Q: What does r²SCAN ΔSCF on HSE06 geometries give for a Si atom (bonded to 3 C at 1.89 to 1.95 Å and 1 Si at 2.46 Å; 1.8 Å from the defect's centre; 6.7 Å into the 4H-SiC from the interface) at a C vacancy (charge -2; 6.9 Å into the 4H-SiC from the interface) in a stack of SiO₂/4H-SiC(112̄0) stack (remark: atoms' shifts narrowly missed their lab check; one small model of the interface; the frozen core made Si's shifts 12% too large in test molecules)?
A: The Si 2p core-level shift relative to the same atom in the defect-free structure is -1.74 eV.

Q: What does r2SCAN give for vacancy-assisted Hf migration in orthorhombic rhodium monosilicide (Pnma) (on Rh's site, paired with a vacancy of Rh, axes b < a < c)?
A: The Bader atomic charge of hafnium in the transition-state configuration is 1.61 e, the μ(Hf) at the transition state is 0 μ_B, the relaxation volume at the saddle point is 8.8 Å³, the shortest Hf-Si interatomic distance at the saddle point is 2.59 Å and the shortest Hf-Rh interatomic distance at the saddle point is 2.79 Å.

Q: What does r²SCAN on HSE06 geometries give for a C–Ca defect pair (CO–CaHf) in baddeleyite-type hafnium(IV) oxide (charge -1, spin 1/2, on the O site with 3 Hf at a mean 2.08 Å, about C1 symmetry, nucleus: O with 1 C at 1.47 Å and 3 Hf at 2.19 to 2.23 Å, 1.47 Å from the atom with the most spin)?
A: The ¹⁷O CQ is -7.13 MHz and the net spin within the atom's Voronoi cell is 0.071 electrons.

Q: What does rev-vdW-DF2 give for the band of the antisymmetric C-H stretch of CH3 bonded to N (the 3rd highest in wavenumber of 3 such; 6 modes per cell) at the reacting site after the step Si-H* + Hf(NMe2)4 → Si-Hf(NMe2)3* + HNMe2 on hydrogen-terminated Si-face 4H-SiC(0001) surface (one H on each surface Si) (1.0 nm² cell) (remark: the product may have lower forms)?
A: The bond length averaged over the stretching bonds is 1.110 Å.